## interstitial H in the GeO₂/Ge(110) interface region, z = 4.8 Å into a-GeO₂ (z = 0 at interface 2), nearest bonded atoms 1 O at q = +1 and 1 O at q = -1
TASK results
remark: one site in one model; a metastable level in HSE06; the H stays a proton, with its electrons on the stack's own atoms; its depth differs with its charge; the same calculation in HSE06 missed its lab check
0/-1 trap level above the germanium valence band edge: 0.48 eV